Calculated properties

r2SCAN with HSE06's shift gives amorphous Al52Si37Zr11 oxide (remark: a learned potential made the glass) a calculated Tauc band gap of 5.779 eV and a RI at 633 nm of 1.674.

r2SCAN+rVV10 gives Te-Ge-Sb glass (29 at.% Ge and 7 at.% Sb, balance Te) (remark: a learned potential made the glass; this method failed its lab check; its conductivities tend to be low) a diffuson thermal conductivity (Allen-Feldman) at 300 K of 0.139 W/(m·K) and a thermal diffusivity (300 K) of 0.117 mm²/s.

r2SCAN+rVV10 predicts that zirconium silicon aluminum oxide glass (Si/(Zr+Si+Al) = 0.21, Al/(Zr+Si+Al) = 0.07) (remark: a learned potential made the glass) has a mass per unit volume of 4.74 g/cm^3.

r2SCAN+rVV10 gives indium silicon oxide glass (In<sub>0.9</sub>Si<sub>0.1</sub>O<sub>1.55</sub>) (remark: a learned potential made the glass) a harmonic vibrational heat capacity per unit mass at 500 K of 0.436 kJ/(kg K) and a harmonic vibrational heat capacity per unit mass at 600 K of 0.450 kJ/(kg K).